Si, Se–Pt defect pair (Se_Si–Pt_Si), charge +2, atom: Se with 3 Si at 2.44 to 2.46 Å and 1 Pt at 2.52 Å, part of the defect; r2SCAN ΔSCF (remark: such values missed their lab check, which had only other elements; one k-point can split like atoms by about 0.3 eV); initial-state contribution to the Se 3d core-level shift relative to substitutional Se on the Si site in charge state 0 0.78 eV